* trigonal LaCoSeO6 in P312, #149, (11-22) face, terminated by O over 2 O: r2SCAN+U energy of occupied surface states above the valence band maximum 0.12 eV, unoccupied surface-state position below the conduction band edge 0.90 eV, directionally averaged tensile surface stress 2.0 N/m
* rhombohedral chromium tungsten fluoride CrWF6 in R-3, #148, (11-20) face, terminated by F over F and F: r2SCAN+U energy of occupied surface states above the valence band maximum 0.53 eV, unoccupied surface-state position below the conduction band edge 0.12 eV, directionally averaged tensile surface stress -0.2 N/m
* orthorhombic potassium neodymium copper sulfide KNd2CuS4 in Cmcm, #63, (001) face, terminated by a half-occupied layer of KCuS over S: r2SCAN (remark: 4f levels left out) energy of occupied surface states above the valence band maximum 0.51 eV, directionally averaged tensile surface stress 0.0 N/m
* CaAlF5 in P21/c, (001) surface, ending in F over F and Al: r2SCAN energy of occupied surface states above the valence band maximum 0.23 eV, unoccupied surface-state position below the conduction band edge 0.31 eV, directionally averaged tensile surface stress 0.7 N/m